First-principles data

one B atom on free-standing monolayer 1H-WSe2 with two Se vacancies, one in each face and as close as they can be, at the transition state for passing through | RPBE-D3(0) on r²SCAN+rVV10 geometries (remark: bonds of the sheet break open) | total spin magnetic moment 1 Bohr magnetons
H interstitial near the a-SiO2/β-Ga2O3(010) interface, z = 0.6 Å into a-SiO2 (z = 0 at interface 2), nearest bonded atoms 1 O at q = +1 and 1 Ga at q = -1 | HSE06 (remark: one site in one model) | net spin magnetic moment in charge state -1 0.00 Bohr magnetons | shortest bond length of the H atom, to Ga, charge state -1 1.535 Å | net atomic charge on the H atom from IAO population analysis, charge state -1 -0.12 e